Calculated properties

When cobalt nitride (Co6N) (space group P-31m, trigonal) is calculated with DFT (PBEsol), the net spin moment is 1.14 μB per atom.

We ran r2SCAN meta-GGA on uranium palladium germanide (UPd2Ge2) (space group I4/mmm, tetragonal) and found that its net spin moment is 0.00 μB per atom.

We ran DFT (PBEsol) on NbMnRuGa intermetallic (space group F-43m, cubic) and found that its net spin moment is 0.23 μB per atom.

When zirconium niobium cobalt silicide (ZrNbCoSi2) (space group I-4m2, tetragonal) is calculated with rSCAN, the net spin moment is 0.42 μB per atom.

When Cr3Fe7Ni2Pd2 intermetallic (space group P4mm, tetragonal) is calculated with DFT (PBEsol) (remark: doubtful), the net spin moment is 0.86 μB per atom.

We ran DFT-LDA on CrO (space group P-62m) (remark: not the ground state) and found that its net spin moment is 1.02 μB per atom.

We ran r2SCAN meta-GGA on CoCuAl2 intermetallic (space group P4/mmm, tetragonal) (fixed RuCuAl2 cell) and found that its net spin moment is 0.22 μB per atom.

When LaCe2In2 (space group Imm2) is calculated with MS-PBEl, the net spin moment is 0.38 μB per atom.